With r²SCAN, we obtain for tetragonal Pd6NbSb [No. 123] a K0 of 177 GPa.

Calculations on cubic SnGa12Y4 [No. 229] with r²SCAN yield an electric field gradient Vzz at Y of 6.36 ×10²¹ V/m², a ηQ(Y) of 0.00 and an electric field gradient Vzz at Sn of 0.00 ×10²¹ V/m².

With r²SCAN, we obtain for hexagonal Al2CaO4 a m*_DOS (electrons) of 0.45 m_e, an effective density of states in the conduction band at 300 K of 7.5e+18 per cm³, a spacing of the two lowest CBs of 1.95 eV, an effective mass of a hole (m*h) of 3.8 m_e, a hole DOS mass mdh of 3.7 m_e and an effective valence band density of states (300 K) of 1.8e+20 per cm³.

With r²SCAN+rVV10, we obtain for lüneburgite (Mg3[BPO4(OH)3]2·6H2O) a me* (15° from [1−10]) of 0.51 m_e, a me* (19° from [111]) of 0.53 m_e and a me* (13° from [11−1]) of 0.55 m_e.

With r²SCAN+U, we obtain for rhombohedral PuK3Br6 [No. 148] a calculated band-gap energy of 1.99 eV.

Calculations on monoclinic Mg2Rb2SeS2 [No. 12] with r²SCAN+rVV10 shifted to the HSE06 gap yield a real part of the refractive index for E ∥ b at 589 nm of 1.97, a refractive index n for 589 nm light polarised almost normal to the a–b plane of 1.98 and a refractive index at 589 nm for light polarized at 7° to a of 2.02.

With r²SCAN, we obtain for rhombohedral Ga7Cu2Ca3 [No. 166] a density of states at the Fermi energy of 0.33 per eV per atom.

With r²SCAN+rVV10, we obtain for C32H34Cl4O6W2 [P-1] an effective mass of electrons along the crystallographic a axis of 8.2 m_e.